Simulation summary

formula & case & functional & remark & harmonic wavenumber (intensity-weighted mean) [cm-1] & harmonic wavenumber with D in place of H [cm-1] \\
\hline
(101) surface of α-cristobalite SiO$_2$ with 4.9 Q³ silanols/nm² & band of the bend of CH bonded to two C and Zr (the 6th highest in wavenumber of 6 such; 3 modes per cell) at the reacting site after the step O-SiMe3* + ZrCp(NMe2)3 → O-Zr(C5H5)(NMe2)2* + SiMe3(NMe2) (earlier: SiMe3(NMe2) binds at O-H and loses NMe2 as HNMe2), 1.6 nm² cell & r²SCAN+rVV10 & such values missed their lab check in r2SCAN+rVV10; the product may have lower forms & 810 & 629 \\